formula; symmetry; case; method; remark; result
SnNi6W; P2_1/m; -; r2SCAN; -; V/N 12.1 A^3/atom
Hf3ZnC2; P63/mmc; -; r2SCAN; -; incompressibility 154 GPa
WMoO6; P21/m; -; r2SCAN+U; -; "shear modulus of elasticity 43 GPa; Young's modulus of elasticity 101 GPa"
TaNiNdCaO6; Pc; -; r2SCAN+U; 4f moments left out; "maximum local magnetic moment 1.71 μ_B; saturation magnetization 0.00 T; magnetic energy difference ΔE = E_other − E_FM (lowest-energy other order) -6 meV per magnetic atom"
WTl2O6; Pbcn; -; HSE06; -; "calculated E_g^dir 2.97 eV; mass per unit volume 9.78 g/cm3; energy above the convex hull of competing phases 35 meV/atom"
Zr16Hf4O37S; P1; -; r2SCAN; -; ΔE_f -3.57 eV/atom
BiLiF6; P-3; -; HSE06+D3; -; calculated band gap E_g 2.59 eV
AlRuFeV(001); P4/nmm; -; r2SCAN; -; E_surf 2.07 J m-2
RaAg2SiS4; P3121; -; HSE06; -; ΔE_f -1.02 eV/atom
LuYO4(001); Cm; -; r2SCAN; -; E_surf 1.13 J m-2
ThCo3; Cmcm; -; r2SCAN; -; "maximum local magnetic moment 1.81 μ_B; saturation magnetization 0.00 T; Fermi-level spin polarization magnitude 0.00 %"
Hf5O9F2(001); P2_1; -; r2SCAN; -; E_surf 0.20 J m-2
Sc31AuSe32S16(010); C2/m; -; r2SCAN; -; E_surf 0.48 J m-2
Ni2NaGe2(103); I-42m; treated as non-magnetic; r2SCAN; -; E_surf 0.90 J m-2
B2C17N5; Cm; -; r2SCAN+rVV10; -; "E_exf per unit area 78.7 meV/Å²; exfoliation energy excluding the vdW contribution 58.9 meV/Å²"
PaTh2P4(112); I-42d; -; r2SCAN; -; E_surf 1.24 J m-2